Q: What does r2SCAN+rVV10 give for O1-nickel(IV) oxide (biaxially strained by +0.75% in the (0001) plane)?
A: The E_strain is 1.575 meV per atom and the average in-plane normal stress (+ tensile, − compressive) is 3.469 GPa.

Task: estimate the revPBE result for cobalt monosilicide in Fm-3m, no. 225.
Answer: D(E) averaged from about 0.2 eV below to about 0.2 eV above EF 0.785 states/eV per atom, average electron speed at the Fermi level 4.208 10⁵ m/s and energy relative to the P213 phase 693.1 meV per atom